Computed values

According to optB88-vdW//rev-vdW-DF2, the reaction Zr(CH3)Cp2Cl* + H* → ZrCp2Cl* + CH4* on Al-terminated D023-ZrAl3(110) (remark: this method puts whole depositions too far uphill) has a reaction energy with each species adsorbed separately of -0.73 eV.
At the r2SCAN+rVV10//rev-vdW-DF2 level, *Ir(CH2CHCH2)3 + *O → *Ir(CH2CHCH2)2 + *CH2CH(CH2)O on Ir(100) (remark: this method puts whole depositions too far uphill) shows a reaction energy with each species adsorbed separately of -4.25 eV.
At the r2SCAN on r2SCAN+rVV10 geometries level, the reaction Ta-N + HBr → Ta-Br + H-N of one molecule with one Ta-N bond in amorphous Ta3N5 (at one 2.06 Å bond picked for a low transition state, with the attacked Ta bonded to 6 N, and the leaving N to 3 Ta at angles of 103° and 119° to the bond) (remark: the same calculation in r2SCAN+rVV10 missed its lab check on reaction energies; a learned potential made the glass; other bonds change too; the search is unsure in glasses with a metal; the molecule falls apart with no barrier; the attacked bond doesn't fully break) shows a ΔE_r with respect to the isolated gas molecule and the empty glass host (exothermic if < 0) of 0.39 eV.
According to HSE06-D3(BJ)//r2SCAN+rVV10, the etch step (*Ge)GeHCl2 + H(g) → *Ge• + GeH2Cl2(g) (H• breaking the last Ge-Ge back bond) on Ge(111) with one H on each top Ge atom (1.25 nm² cell) (remark: not checked against measurements) has a best-site net reaction energy including product desorption, relative to the separated reactants of -0.55 eV.
At the r2SCAN+rVV10 level, the etch step *RuO3 + *O → RuO4(g) (the Ru is an adatom, and takes O from the terrace) on Ru(0001) at a terrace loading of 4.0 O/nm² (1.01 nm² cell) (remark: not checked against measurements; other bonds change too) shows an E_rxn to the isolated products of 5.16 eV, a reaction energy excluding product desorption of 0.68 eV, a product desorption energy of 4.48 eV and an E_des of the product from its lowest-energy adsorbed state found of 4.58 eV.
According to HSE06-D3(BJ)//r2SCAN+rVV10, the ligand transfer Cl* + Hacnac → acnac* + HCl (acnac = 4-iminopent-2-en-2-olate), which hands acnac to a top Mg atom (originally bonded to 5 Cl) on MgCl2(10-14) slab (1.56 nm² cell) (remark: not checked against measurements; the product has a lower form) has a ΔE (separated reactants → separated products) of 0.55 eV and a product desorption energy of 0.43 eV.
At the r2SCAN+rVV10 level, the reaction H* + H* → H2(g) (recombinative desorption) at two top atoms that face each other across a trough (Si-H and Si-H) on H-terminated Si(110) (1.25 nm² cell) (remark: not checked against measurements) shows an energy of reaction to the separated products of 2.28 eV, a surface reaction energy excluding product desorption of 2.26 eV and a desorption energy of the gaseous product of 0.02 eV.
According to rev-vdW-DF2, the elementary step Hf(NH3)Cl2* → Hf(NH3)Cl* + Cl* at the Hf/N-terminated (100) surface of HfN (remark: this method puts whole depositions too far uphill) has a reaction energy with each species adsorbed separately of 0.88 eV.
At the r2SCAN+rVV10 level, the etch step (*O)2SiF2 + HF(g) → (*O)SiF3 + *OH (HF breaking the Si-O back bond, with a neighbouring group of the surface as the proton's relay) on amorphous SiO2 with a surface OH concentration of 4.1 × 10¹⁴ cm⁻² (at a site where one Si atom starts bonded to F at 1.58, F at 1.58, O at 1.59, O at 1.61 Å, 1.45 nm² cell) (remark: not checked against measurements; one patch of a glass that a learned potential made; one site of one small amorphous model; the surface is metastable, as it has a lower form) shows a reaction energy relative to the separated reactants of -0.40 eV and a reaction energy relative to the separated reactants, at the most favorable site found of -0.55 eV.
According to r2SCAN+rVV10//rev-vdW-DF2, the elementary step CH2* → CH* + H* at the Co/Si-terminated (110) surface of CoSi2 (remark: not checked against measurements) has a reaction energy with each species adsorbed separately of 0.22 eV.
According to r2SCAN+rVV10//rev-vdW-DF2, the surface step CHCHCHC* → CHCHC* + CH* on aluminum/copper-terminated θ-CuAl2(101) (remark: not checked against measurements) has a reaction energy with each species adsorbed separately of 0.25 eV.
According to RPBE//rev-vdW-DF2, H loss from cyclo[CCHCHCHCH]* to the surface, giving cyclo[CCCHCHCH]* + H*, on Rh(100) (remark: not checked against measurements) has a reaction energy with each species adsorbed separately of 0.10 eV.
At the optB88-vdW//rev-vdW-DF2 level, the reaction SiH4* + I* → SiH3* + HI* on Mo(321) precovered with 6.3 I per nm² (1.11 nm² cell) (remark: not checked against measurements; an adsorbed state may be short-lived; it may split as it lands) shows a reaction energy with each species adsorbed separately of 0.82 eV.
At the rev-vdW-DF2 on r2SCAN+rVV10 geometries level, the reaction Si-CH3 + H2S → Si-SH + CH4 of one molecule with one Si-CH3 bond in organosilicate glass (SiCOH) with one methyl group to each Si (modelled as Si22C22O33H66) (at one 1.85 Å bond picked for a low product, with the attacked Si bonded to 2 O and 2 C, and the leaving C to 3 H and 1 Si at angles of 111°, 111° and 112° to the bond) (remark: the same calculation in r2SCAN+rVV10 missed its lab check on reaction energies; the glass is a bond-switching model) shows a reaction energy (relative to the gas-phase molecule and pristine glass, by-product in the gas phase, negative if exothermic) of -0.78 eV.
At the rev-vdW-DF2 level, SiCl2I2* → SiClI2* + Cl* on Si-terminated ZrSi2(021) (c < a < b) (remark: not checked against measurements) shows a reaction energy with each species adsorbed separately of -1.56 eV.
According to r2SCAN+rVV10, the reaction Si-H + H2S → Si-SH + H2 of one molecule with one Si-H bond in amorphous hydrogenated silicon carbide (a-SiC:H) containing 42 at.% hydrogen (Si40C44H60 model) (at one 1.49 Å bond picked as typical, with the attacked Si bonded to 2 H and 2 C, and the leaving H to 1 Si) (remark: this method missed its lab check on reaction energies; the glass is a bond-switching model) has a reaction energy (relative to the gas-phase molecule and pristine glass, by-product in the gas phase, negative if exothermic) of 0.23 eV.